Calculated properties

* HfPt6Si4 [P-6m2]: mBEEF formation energy -0.8 eV per atom
* Mg6SiAl [P4/mmm]: r²SCAN formation energy 0.0 eV per atom
* TiTaNi2Si2 (titanium tantalum nickel silicide) [Amm2, No. 38]: TM density of states within about 0.2 eV of the Fermi level 0.610 states/eV per atom
* KBa2BiO5 (potassium barium bismuth oxide) [Immm, No. 71]: r²SCAN mean electronic relative permittivity 3.924, long-wavelength refractive index (mean over directions) 1.981
* Sr2In [I4/mmm]: GGA-PBEsol elastic Debye temperature 171.7 K
* V2AuC [R3m]: r²SCAN density of states within about 0.2 eV of the Fermi level 0.637 states/eV per atom, mean Fermi velocity 3.054 10⁵ m/s, Drude plasma energy (mean over directions) 3.900 eV, Drude plasma energy (in the basal plane) 4.082 eV, Drude plasma energy (along c) 3.507 eV, resistivity times mean free path, ρλ (mean over directions) 11.99 10⁻¹⁶ Ω m²
* intermetallic Pt2CoIn [P4/mmm, No. 123]: r²SCAN density 15.08 g/cm³, mean distance to the nearest neighbour 2.777 Å, lattice constant a 4.032 Å, lattice constant c 3.820 Å, mean distance from the Co site to its 12 nearest neighbours 2.802 Å
* intermetallic V3Zn6Al2Ga [C2/m, No. 12], (001) plane strained biaxially by -1.5%: r²SCAN lowest optical phonon at the zone centre (negative if imaginary) 124.2 cm⁻¹
* tetragonal PbTiO3 [P4mm, No. 99], -1% [100] uniaxial strain: GLLB-SC computed smallest direct gap 4.180 eV
* HfTiSi [Fmmm]: r²SCAN lattice constant a 5.057 Å, lattice constant b 8.854 Å, lattice constant c 9.124 Å, density 8.274 g/cm³, mean distance to the nearest neighbour 2.653 Å
* AgGaSeTe [Cc, No. 9]: PBEsol+D3 (remark: doubtful: this method may have relaxed the cell to another structure than the given one) mean electron effective mass 0.05 electron masses
* GaAl2P3 (gallium aluminum phosphide) [Imm2, No. 44], -2% [100] uniaxial strain: HSE computed band gap 2.1 eV